DFT results

With HSE06, on the structure from r2SCAN, of the electrons alone, at long wavelengths, we obtain for MgHfF6 [R-3, No. 148] a n (HSE06) of 1.386 and a HSE06-calculated refractive-index anisotropy Δn of 0.001.

Calculations on CsHfO(AsO4) [Pna21] with HSE06, on the structure from r2SCAN, of the electrons alone, at long wavelengths yield a n (HSE06) of 1.726 and a HSE06-calculated refractive-index anisotropy Δn of 0.039.

Calculations on KSbTe2 [R-3m] with HSE06, on the structure from r2SCAN+rVV10, of the electrons alone, at long wavelengths yield a n (HSE06) of 3.422 and a HSE06-calculated refractive-index anisotropy Δn of 1.411.

With HSE06, on the structure from r2SCAN, of the electrons alone, at long wavelengths, we obtain for Rb2HfO3 [Cmcm, No. 63] a n (HSE06) of 1.693 and a HSE06-calculated refractive-index anisotropy Δn of 0.068.

Calculations on Na13Mg4(CO3)8Cl5 [F23, No. 196] with HSE06, on the structure from r2SCAN, of the electrons alone, at long wavelengths yield a n (HSE06) of 1.532 and a HSE06-calculated refractive-index anisotropy Δn of 0.000.

With HSE06, on the structure from r2SCAN, of the electrons alone, at long wavelengths, we obtain for Cs2RbTlF6 [Fm-3m] a n (HSE06) of 1.476 and a HSE06-calculated refractive-index anisotropy Δn of 0.000.

With HSE06, on the structure from PBEsol, of the electrons alone, at long wavelengths, we obtain for calcium titanate [R-3, No. 148] a n (HSE06) of 2.019 and a HSE06-calculated refractive-index anisotropy Δn of 0.196. When CaTiO3 (perovskite, Pnma) is measured, the refractive index is 2.34 (natural mineral) and the size of the birefringence is 0.017 (at 589 nm).

Calculations on double perovskite Ba2YSbO6 with HSE06, on the structure from r2SCAN+rVV10, of the electrons alone yield a n (HSE06) of 1.950 and a HSE06-calculated refractive-index anisotropy Δn of 0.000.

Calculations on β-sodium gallate with HSE06, on the structure from r2SCAN, of the electrons alone, at long wavelengths yield a n (HSE06) of 1.662 and a HSE06-calculated refractive-index anisotropy Δn of 0.017.

With HSE06, on the structure from r2SCAN, of the electrons alone, at long wavelengths, we obtain for Na3LiBe2F8 [C2/c] a n (HSE06) of 1.348 and a HSE06-calculated refractive-index anisotropy Δn of 0.001.

With HSE06, on the structure from r2SCAN, of the electrons alone, at long wavelengths, we obtain for LiF [Fm-3m] a n (HSE06) of 1.402 and a HSE06-calculated refractive-index anisotropy Δn of 0.000. When it is measured, the refractive index is 1.392 (at 632.8 nm).

With HSE06, on the structure from r2SCAN+rVV10, of the electrons alone, at long wavelengths, we obtain for KGaSe2 [I4/mcm, No. 140] a n (HSE06) of 2.257 and a HSE06-calculated refractive-index anisotropy Δn of 0.314.

With HSE06, on the structure from r2SCAN+rVV10, of the electrons alone, at long wavelengths, we obtain for NaAsF6 [R-3] a n (HSE06) of 1.368 and a HSE06-calculated refractive-index anisotropy Δn of 0.004.

Calculations on Cd(HCO2)2 [Imm2, No. 44] with HSE06, on the structure from r2SCAN, of the electrons alone, at long wavelengths yield a n (HSE06) of 1.565 and a HSE06-calculated refractive-index anisotropy Δn of 0.234.

With HSE06, on the structure from r2SCAN, of the electrons alone, at long wavelengths, we obtain for SrSnO3 [Imma] a n (HSE06) of 1.948 and a HSE06-calculated refractive-index anisotropy Δn of 0.017.

Calculations on half-Heusler lithium zinc antimonide with HSE06, on the structure from r2SCAN, of the electrons alone, at long wavelengths yield a n (HSE06) of 3.716 and a HSE06-calculated refractive-index anisotropy Δn of 0.000.